DFT results

At the r2SCAN meta-GGA level, MoCu intermetallic (P4/mmm) shows an energy of formation of 0.2 eV/atom.

According to r2SCAN meta-GGA, Co10NiPtAl4 (Imm2) (remark: doubtful: it includes the strain energy of another functional's geometry) has an energy of formation of -0.2 eV/atom.

At the SevenNet-0 (machine-learned potential) level, Ta3WMo intermetallic (C2/m) shows an energy of formation of -0.2 eV/atom.

At the DFT (PBEsol) level, SrAg2Al2 intermetallic (P4/nmm) shows an energy of formation of -0.3 eV/atom.

According to PET-OMat-S (machine-learned potential), Hf2CuIn intermetallic (I4/mmm) has an energy of formation of -0.2 eV/atom.

According to RPA@r2SCAN, the zirconium titanium tin oxide Zr2TiSnO8 (C222) has an energy of formation of -3.0 eV/atom.

According to RPA@r2SCAN, Li2TiTeO6 (R3) has an energy of formation of -2.2 eV/atom.

According to PET-OMat-S (machine-learned potential), the barium arsenide BaAs (P-62m) has an energy of formation of -1.0 eV/atom.

According to r2SCAN meta-GGA, MoCu5 (R32) (remark: doubtful: it includes the strain energy of another functional's geometry) has an energy of formation of 0.3 eV/atom.

According to rVV10, ordered ZrS1.5Se0.5 (Pmn2_1) has an energy of formation of -1.6 eV/atom.

At the r2SCAN+SOC level, La2Cu3Ga6 intermetallic (P-62m) (remark: doubtful: it includes the strain energy of another functional's geometry) shows an energy of formation of -0.5 eV/atom.

According to MACE-MPA-0 (machine-learned potential), Bi4Se4ICl3 (Pm) has an energy of formation of -0.7 eV/atom.

According to r2SCAN+D3(BJ)-ATM, a 2D sheet of magnesium molybdenum fluoride MgMoF6 (C2/m) (number of layers: 1) has an energy of formation of -3.0 eV/atom.

According to r2SCAN+rVV10, Ti2CoZn (P4/mmm) has an energy of formation of -0.2 eV/atom.

At the DFT (PBEsol) level, the cobalt platinum selenide CoPt3Se6 (R-3) shows an energy of formation of -0.3 eV/atom.

At the PET-MAD-S 1.6 (machine-learned potential) level, ordered Si1.5Ge0.5C (Cmc2_1) shows an energy of formation of 0.1 eV/atom.